crystal  functional  d(C–N) at the transition state for the bond being cleaved [Å]  magnitude of the imaginary vibrational wavenumber at the saddle point, slab kept rigid [cm^-1]  net QTAIM charge on the adsorbate in the transition state [e]  zero-point vibrational energy correction to the forward reaction barrier [eV]
reaction CH3NC* → CH3N* + C* on Sc/Si-terminated ScSi(010) (axes c < a < b)  rev-vdW-DF2  2.31  289  -2.67  -0.07